With one-shot HSE06 on r²SCAN+rVV10 orbitals and geometries, we obtain for an antipolar Pbca Hf0.5Zr0.5O2 (010) slab in vacuum (6 cation layers) (Miller indices referred to a 10.0 × 5.2 × 5.1 Å cell, alternating Hf and Zr planes, 2 O replaced by NH per 51 Å² cell on each surface) (remark: not checked against measurements; sensitive to the arrangement of H; the k-mesh can miss a band edge) an ionisation energy (face with the higher vacuum level) of 7.32 eV, an ionisation energy (face with the lower vacuum level) of 7.17 eV, an electron affinity (face with the higher vacuum level) of 2.89 eV, an electron affinity (face with the lower vacuum level) of 2.73 eV and a calculated band gap (counting any surface states) of 4.43 eV.
Calculations on an unsupported 6-cation-layer HfO2 (001) slab cleaved from the monoclinic P21/c phase (2×1 cell, bare, doped with 1 N for O and 1 F for O per 53 Å² cell, dopants in the second cation layer) with one-shot HSE06 on r²SCAN+rVV10 orbitals and geometries (remark: not checked against measurements; the k-mesh can miss a band edge) yield an ionisation energy (face near the dopants) of 7.74 eV, an ionisation energy (far face) of 8.17 eV, an electron affinity (face near the dopants) of 2.76 eV, an electron affinity (far face) of 3.19 eV and a calculated band gap (counting any surface states) of 4.98 eV.
With r²SCAN+rVV10, we obtain for a free-standing (100) slab of polar orthorhombic (Pca21) ZrO2 with 6 cation layers (polar axis c, 1×2 cell, bare, doped with 1 N for O and 1 F for O per 51 Å² cell, dopants in the second cation layer) (remark: not checked against measurements; the doped film is only metastable; the k-mesh can miss a band edge) an ionisation energy (face near the dopants) of 7.20 eV, an ionisation energy (far face) of 7.53 eV, an electron affinity (face near the dopants) of 3.53 eV, an electron affinity (far face) of 3.86 eV and a calculated band gap (counting any surface states) of 3.67 eV.
Calculations on a Pbcn GeO2 (100) slab model (α-PbO2 prototype, 2 cation layers, no substrate) (bare slab, Miller indices for a 4.3 × 5.3 × 4.8 Å cell) with one-shot HSE06 on r²SCAN+rVV10 orbitals and geometries (remark: not checked against measurements; the film left that phase as it relaxed, and what it became depends on the search; the k-mesh can miss a band edge) yield an ionisation energy (mean of both faces) of 9.36 eV, an electron affinity (mean of both faces) of 5.40 eV and a calculated band gap (counting any surface states) of 3.96 eV.